At the r²SCAN+D3(BJ) level, C<sub>42</sub>H<sub>24</sub>N<sub>16</sub>Te<sub>2</sub> (P-1) (remark: doubtful: the gap is so narrow that the bands may be crossed or inverted) shows a calculated band-gap energy of 0.03 eV.

At the DFT (LDA) level, In<sub>6</sub>AgNi<sub>2</sub>Pd (Pm) (remark: doubtful: it includes the strain energy of another functional's geometry) shows a ΔH<sub>f</sub> of -0.16 eV/atom.

According to DFT (r2SCAN), Ti<sub>2</sub>NbZr<sub>3</sub>Ge<sub>4</sub> (Amm2) (-1.6% biaxial strain in the (100) plane) has a calculated band-gap energy of 0.00 eV.

At the DFT (r2SCAN) level, Mg<sub>2</sub>SO<sub>4</sub> (P2/c) (remark: doubtful) shows a conduction-band effective mass of 0.57 m_0.

At the DFT (r2SCAN) level, VNiO<sub>4</sub> (P2/c) (on the lattice of FeVO4) shows a mean nearest-neighbor separation of 1.836 Å and a mean distance d<sub>avg</sub> of the 6 nearest atoms from the Ni site of 1.981 Å.

At the DFT (r2SCAN) level, YAu2Sn (Fm-3m) (remark: doubtful: it includes the strain energy of another functional's geometry) shows a ΔH<sub>f</sub> of -0.71 eV/atom.

At the WC level, Mg<sub>4</sub>Na<sub>2</sub>KCsP<sub>4</sub> (I4mm) shows a calculated band-gap energy of 1.22 eV.

According to mBEEF, CsGeO<sub>6</sub>Cl (P312) (+1.6% uniaxial strain along [11-20]) has a conduction-band effective mass of 0.74 m_0.

According to PET-OMat-S (machine-learned potential), NiCo3B2 (Fmm2) has a mean atomic volume of 8.7 A^3/atom.

According to r²SCAN+rVV10, CoLi<sub>3</sub>C<sub>4</sub> (Immm) has a density of states within about 0.2 eV of the Fermi energy of 0.106 states/eV per atom, a spin polarisation near the Fermi level of -15.77 % and a largest atomic spin magnetic moment of 0.423 μB.

At the hybrid DFT (HSE06) level, Cd<sub>4</sub>OTe<sub>3</sub> (P3m1) shows a calculated minimum direct energy gap of 0.444 eV and a directional harmonic mean hole mass ⟨1/m<sub>h</sub>*⟩⁻¹ of 0.224 m_0.

According to r²SCAN+D3(BJ), W<sub>2</sub>TaS<sub>4</sub>Se<sub>2</sub> (P3m1) (+1.5% biaxial strain in the (0001) plane) has an out-of-plane strain normal to (0001) of -0.436 %.

According to hybrid DFT (HSE06), VTi<sub>2</sub>HfO<sub>8</sub> (C222) (-0.8% biaxial strain in the (100) plane) has a net spin moment of 0.08 Bohr magnetons per atom.

According to DFT (r2SCAN), InFe<sub>2</sub>Ti<sub>2</sub> (P4/mbm) (remark: doubtful: two programs disagree under PBEsol) has an optical reflectivity at a wavelength of 589 nm of 57.07 % and an Im(ñ) at 589 nm of 3.496.

According to DD-RSH-CAM, ScLuC<sub>3</sub>N<sub>6</sub> (R3) has an E<sub>onset</sub> (α = 10 μm⁻¹) of 5.813 eV, an optical reflectivity at a wavelength of 589 nm of 9.903 %, a 589 nm refractive index of 1.918, an Im(ñ) at 589 nm of 0.000, a 193 nm refractive index of 2.627 and an Im(ñ) at 193 nm of 1.031.

According to r²SCAN+rVV10, AlGa<sub>3</sub>NSb<sub>3</sub> (Pmm2) has a calculated band-gap energy of 0.00 eV.

According to DFT (PBEsol), Ta<sub>2</sub>BaO<sub>6</sub> (C2/m) has a mean atomic volume of 15.5 A^3/atom.

According to DFT (LDA), BiAlO<sub>3</sub> (C2/m) (+2% biaxial strain in the (001) plane) has a conduction-band effective mass of 0.77 m_0.

According to DFT (r2SCAN), AlNi<sub>2</sub>Li (P4/mmm) has a mean atomic volume of 11.2 A^3/atom.

According to GAM, SnMo3S2Se4Te2 (P3m1) has a density of states within about 0.4 eV of the Fermi energy of 0.224 states/eV per atom.

At the DFT (PBEsol) level, LaCuAl4Ge2 (R-3m) shows a bulk modulus B<sub>0</sub> of 86 GPa.

At the rMGGAC level, Al<sub>3</sub>PtRu<sub>2</sub> (P4/mmm) (at 5 GPa) shows a calculated band-gap energy of 0.00 eV.

According to DFT (PBEsol), Cd<sub>3</sub>MgSr<sub>2</sub> (Cm) has a ΔH<sub>f</sub> of -0.28 eV/atom.

According to hybrid DFT (HSE06), SnAu<sub>2</sub>K<sub>2</sub>Te<sub>4</sub> (C222) has a calculated band-gap energy of 0.73 eV.